Computed values

At the DFT-r2SCAN level, an O atom (bonded to 3 Ga; 2.68 Å from the defect) at an O vacancy holding one H (charge +1; as H on metal; the missing O was bonded to 3 Ga; nearest metals Ga at 1.8 Å, Ga at 2.0 Å, Ga at 2.3 Å, Zn at 3.2 Å and Ga at 3.3 Å) in a-GaZnO (Ga:Zn = 2:1) (remark: such values missed their lab check; a learned potential made the glass) shows a ¹⁷O C_Q of 5.95 MHz and a quadrupolar asymmetry parameter η_Q of 0.34.
According to RPBE//rev-vdW-DF2, CHCOH* dissociation to CCOH* + H* at the (211) surface of rhodium has an activation energy from the adsorbed reactant of 0.29 eV and a transition-state energy relative to the gas-phase reactant of -2.45 eV.
According to ωB97X-D3(BJ), gaseous Mo(PF3)3⁺ (doublet, cation of: tris(trifluorophosphine)molybdenum) has a min. Mo-P distance (centre to ligand) of 2.266 Å, a longest Mo(center)–P(ligand) distance of 2.293 Å, a smallest P–Mo–P valence angle of 84 ° and a max. bond angle P-Mo-P of 93 °.
According to HSE06 ΔSCF on r2SCAN geometries, the Fᵢ–Oᵢ pair in Ge (at the measured lattice, charge +1, atom: O with 2 Ge at 1.78 to 1.83 Å, part of the defect) (remark: such values missed their lab check; one k-point can split like atoms by about 0.3 eV) has an O 1s XPS chemical shift vs. interstitial O (q = 0) of 0.68 eV.
At the HSE06 on r2SCAN geometries level, an O atom (bonded to 3 In and 1 Ga; to 2 In and 1 Ga without the defect; 3.67 Å from the defect) at interstitial H (charge -1; as H on metal; nearest metals Zn at 1.7 Å, Ga at 1.7 Å, Zn at 2.3 Å, Zn at 2.7 Å and Ga at 3.1 Å) in a-InGaZnO (In:Ga:Zn = 4:1:1) (remark: such values missed their lab check; a learned potential made the glass; usually not the lowest form at this charge; the sign means little, as η is near 1) shows a ¹⁷O C_Q of -3.26 MHz.
According to transition-state theory on optB88-vdW//r2SCAN+rVV10, the reaction O-H* + MoO2Cl2 → O-MoO2Cl* + HCl at a full inhibitor layer of butanethiol (bound by BuSH + OH* → C4H9S* + H2O; 3.1 per nm²), less one molecule per cell, on amorphous Ta₂O₅ surface bearing 4.7 OH groups per nm² (cell footprint 1.27 nm², gas pressure set to 10 Pa) (remark: not checked against measurements; an unconfirmed saddle; one patch of a glass that a learned potential made; the separated products may be too high; the slab has a lower form; with estimated vibrations) has a base-10 logarithm of the per-site net rate in s⁻¹ at 250 °C, assuming no competing reactions of 4.0, a base-10 logarithm of the per-site net rate in s⁻¹ at 400 °C, assuming no competing reactions of 3.2 and a base-10 logarithm of the per-site net rate in s⁻¹ at 550 °C, assuming no competing reactions of 2.6.
At the DFT-r2SCAN level, an O atom (bonded to 2 In, 1 Ga and 1 Zn; 3.54 Å from the defect) at an O vacancy (charge 0; the missing O was bonded to 2 In and 2 Ga; nearest metals In at 1.6 Å, Ga at 2.0 Å, Ga at 2.4 Å, In at 2.6 Å and Zn at 2.9 Å) in amorphous InGaZnO4 (remark: such values missed their lab check; a learned potential made the glass) shows a ¹⁷O C_Q of -1.84 MHz and a quadrupolar asymmetry parameter η_Q of 0.70.
At the vdW-DF2 level, EtOH adsorbed on bare CoSi2(111), ending in a Si-Co-Si trilayer (associative (non-dissociative) adsorption at 0.91 nm⁻²) shows a shortest bond from adsorbate O to surface Si of 2.16 Å.
At the B2GP-PLYP-D3(BJ)//ωB97X-D3(BJ) level, the gas-phase dissociative ionization e⁻ + CF2ClI → CF2Cl + I⁺ + 2 e⁻ (remark: this method's mean absolute error is over its lab check's limit) shows a minimum energy thermochemically required for the reaction at 0 K of 12.26 eV.
According to rev-vdW-DF2, SiF₃CH₃ adsorbed on the Si-terminated (101̄1) surface of hexagonal MoSi₂ has a C-H bond length of the adsorbed species of 1.10 Å, a C-Si bond length of the adsorbed species of 1.83 Å and a length of the longest Si-F bond within the adsorbed species of 1.60 Å.
At the r2SCAN+rVV10 level, a surface O atom (bonded to 3 Ru, and to Hf of the adsorbate; 0.2 Å above the adsorbate-free surface's top heavy atom) beside the adsorbed product of the step Hf(NMe2)4 → Hf(NMe2)3* + NMe2* on (2×2)-O/Ru(0001) (0.25 ML, hcp hollow) (θ = 0.99 nm⁻²) (remark: the product may have lower forms) shows a d_min(O–Ru) of 2.08 Å, a largest bond length d(O–Ru) of 2.10 Å and a length of the O-Hf bond to the adsorbed species of 2.12 Å.
According to DFT-r2SCAN, the V_{Si}–Liᵢ pair in Si (μ_tot(q = +1) = 2 μB, μ_tot(q = 0) = 3 μB) (remark: the spin is unsure; such energies were too low in their lab check) has a vertical luminescence energy for conduction-band electron capture, initial defect charge +1 of 0.63 eV and a vertical optical ionization energy, hole to the valence band, initial charge state +1 of 0.15 eV.
According to PBEsol on r2SCAN geometries, palladium diffusion via vacancies in intermetallic NiAl (space group Pm3̄m) (on the Ni sublattice, in a pair with one Ni vacancy) (remark: the same calculation in r2SCAN missed its lab check; an upper bound) has an extrinsic diffusion activation energy (fixed vacancy concentration) of 2.59 eV.
At the ωB97M-V without VV10//ωB97X-D3(BJ) level, gaseous ZrF4(NHMe2) (name: (dimethylamine)tetrafluorozirconium) (remark: not checked against measurements) shows a mean static electronic polarisability of 10.5 Å3.
According to r2SCAN+rVV10, wurtzite Al0.67Sc0.33N with B on 2.08% of the cation sites (stress-free, one quasi-random Al31Sc16BN48 cell) (remark: this method missed its lab check) has a high-frequency relative permittivity ε_∞ perpendicular to c of 5.00 and an electronic dielectric constant along [0001] of 5.26.
According to DFT-HSE06, tetragonal (P42/nmc) Hf0.5Zr0.5O2 with Ge on 6.25% of the cation sites and uncompensated vacancies on 3.12% of the O sites (stress-free, one quasi-random Hf15Zr15Ge2O62 cell) (remark: not checked against measurements; the tetragonal cell is distorted, and is tetragonal only on average) has a minimum pseudocubic lattice parameter of 5.073 Å, a middle pseudocubic lattice parameter of 5.091 Å and a long-axis lattice parameter of the pseudocubic cell of 5.209 Å.
According to r2SCAN + a wind-force scattering model, the migration of a lattice Si atom into a neighboring V_Si site in palladium silicide PdSi (space group Pnma) (d = 3.54 Å, Δ(x, y, z) = (-0.5, 0, 0.36) in fractional coordinates) (remark: this method missed its lab check; its sign is often wrong in transition metals) has an electromigration wind-force coefficient K, Z*_wind × ρ, with j parallel to the jump vector (negative = force in the direction of electron flow) of -105 micro-ohm cm, a product of wind effective charge and resistivity, K = ρZ*_wind, current along the a axis (negative if the atom is pushed with the electrons) of -115 micro-ohm cm and a K (= ρ·Z_wind, j ∥ c, negative along the electron flow) of -89 micro-ohm cm.
At the ωB97M-V//ωB97X-D3(BJ) level, gaseous ZnI (name: zinc monoiodide) shows a Zn 4s character of the orbital vacated on vertical ionization of 55 %, an I 5p character of the orbital vacated on vertical ionization of 34 %, a fraction of the orbital vacated by vertical ionization not spanned by the occupied free-atom shells of 9 % and a root-mean-square orbital radius r_rms of the electron removed by vertical ionization of 2.1 Å.
At the DFT-HSE06 level, a Si dangling bond (backed by two Si and one O) with B in place of the Si near the interface of HfO2 on Si(001) (d = 0.5 Å into Si, interface 1: upper Si(001)/HfO₂) (remark: one site in one model) shows a spin-only total magnetic moment of the supercell, charge state 0 of 0.00 μB, a nearest-neighbour distance of the B atom (B–O), q = 0 of 1.36 Å and an atomic charge of B in the intrinsic atomic orbital basis, charge state 0 of 0.04 e.
According to DFT-HSE06, Ge on Al's site in α-Al2O3 (space group R-3c) (charge -2, spin 1/2, about C3 symmetry, nucleus: Ge with 3 O at 2.05 Å, part of the defect and with the most spin) (remark: this charge is never the stable one; the isotropic part lacks core polarization) has an a_iso(⁷³Ge) of 35.0 MHz and an anisotropic ⁷³Ge hyperfine coupling constant b (A∥ = a + 2b) of -43.7 MHz.
At the optB88-vdW//r2SCAN+rVV10 level, the reaction O-H* + MoOCl4 → O-MoOCl3* + HCl at a full inhibitor layer of bis(dimethylamino)dimethylsilane (bound by SiMe2(NMe2)2 + H* → SiC4H12N* + C2H7N; 2.1 per nm²) on amorphous SiO₂ surface bearing 4.1 OH groups per nm² (A = 1.45 nm² per cell) (remark: not checked against measurements; one patch of a glass that a learned potential made; the adsorbed precursor is ionized, so this holds only at about one per cell; the slab has a lower form) shows an activation energy from the adsorbed state of 1.38 eV.
According to PBEsol on r2SCAN geometries, the Mo interstitial defect in hydrogenated a-C with 36 at.% H (defect charge +1, E_F at mid-gap, mean over cells (lowest-energy site in each)) (remark: not checked against measurements; the glass is a bond-switching model) has a solution energy relative to bulk Mo of 3.11 eV and an E_sol (ref. free Mo atom) of -4.01 eV.
At the rev-vdW-DF2 level, Br in place of one Al atom 2.8 Å below the Al-terminated RuAl(100) surface (remark: this method missed its lab check on pure metals) shows an E_sub (Br from HBr(g) − ½H₂(g), Al to Al(s)) of 4.37 eV and an E_seg (vs. equivalent site 5.8 Å deep, negative when this site is preferred) of 0.05 eV.
At the r2SCAN+rVV10 level, the reaction SiF4(g) → SiF3* + F* (dissociative adsorption; SiF3 goes to the C atom and F to the Si atom) at two bonded surface atoms (bare Si and bare C) on otherwise H-terminated 4H-SiC(112̄0) (A = 1.07 nm² per surface cell) shows a TS distance between the Si and C atoms that become bonded of 2.88 Å, a TS distance between the F and Si atoms that become bonded of 2.12 Å, a TS bond length of the Si–F bond that is cleaved of 1.64 Å and a lower bound on the imaginary vibrational wavenumber of the transition state of 117 cm^-1.
At the DFT-PBEsol level, Be-doped m-Hf₀.₅Zr₀.₅O₂ (P21/c), 9.38 cat% Be, with 4.69% compensating O vacancies (σ = 0, single SQS configuration, Zr₁₅Hf₁₄Be₃O₆₁) shows a one third of the trace of the static dielectric tensor at fixed strain of 17.9, a smallest principal component of the clamped static dielectric tensor of 15.7, an intermediate principal component of the static permittivity tensor (clamped) of 18.5 and a maximum principal value of the clamped static dielectric tensor (constant strain) of 19.5.
According to DFT-r2SCAN, Bᵢ in monoclinic HfO₂ (space group P2₁/c) (net spin moment: 1 μB for charge -2, 0 μB for charge -3, metastable defect configuration for charge -3) (remark: one charge is never the lowest (negative U); the host also self-traps holes; such energies were too low in their lab check) has a vertical emission energy for recombination of a valence band hole with the defect in charge state -3 of 3.09 eV.
At the harmonic transition-state theory on RPBE//rev-vdW-DF2 level, (CH₃)₃CNH₂* dissociation to (CH₃)₃CNH* + H* at the (111) surface of molybdenum shows a log10 k_fwd (s⁻¹) at 200 °C of 2.4, a log10 k_fwd (s⁻¹) at 300 °C of 4.1, a log10 k_fwd (s⁻¹) at 400 °C of 5.4, a 300 °C reverse rate constant per site at unit coverages, log10(k/s⁻¹) of 0.3 and a common logarithm of the reaction probability per molecule striking the surface from the gas at 300 °C of -8.0.
At the DFT (LDA) level, the rutile polymorph of TiO₂ ((101) film at -1% biaxial strain, space group P21/c, the ideal rutile cell's axes, single domain at 0 K and fixed strain) (remark: the same calculation in r2SCAN+rVV10 missed its lab check; functionals disagree over twofold along one direction; undoped rutile TiO2 comes out much too soft) shows a smallest eigenvalue of the static dielectric tensor of 157, a middle eigenvalue of ε_static of 158 and a largest principal component of the total (electronic + ionic) static dielectric tensor of 263.
According to r2SCAN-D4//PBE0-D3(BJ), the gas-phase reaction V(tBu)4 → V(tBu)3 + tBu has a bond strength as the dissociation enthalpy at T = 298 K of 129.2 kJ/mol.
At the HSE06 on r2SCAN+rVV10 geometries level, rocksalt-structured AlN with 12.5% of its cation sites taken by Mg and 4.17% by Mo (σ = 0, single SQS configuration, Al₄₀Mg₆Mo₂N₄₈) (remark: this method missed its lab check) shows a calculated energy gap (counting any defect levels) of 1.48 eV.
According to RPBE on r2SCAN geometries, Pt substituting for Rh at the (110) antiphase boundary in intermetallic RhAl (space group Pm3̄m) (fault vector 1/2[11̄1], slid laterally off the ideal configuration) (remark: not checked against measurements) has an E_seg at the site nearest the fault plane, negative for binding of -0.667 eV.
According to r2SCAN+rVV10, a full inhibitor layer of 3-hexyne (bound by hexyne + H* → C6H11*) on OH-terminated a-WO₃ (4.1 OH/nm²) as a model for tungsten native oxide (1.46 nm² supercell, coverage of 2.7 molecules/nm²) (remark: one patch of a glass that a learned potential made) has a mean C–O bond distance between adsorbate and surface of 1.37 Å, a mean q_B of the largest adsorbed fragment of each molecule of 0.73 e and a change in the cell's dipole moment from the uninhibited surface (positive if its positive end points outward) of 0.98 e Å.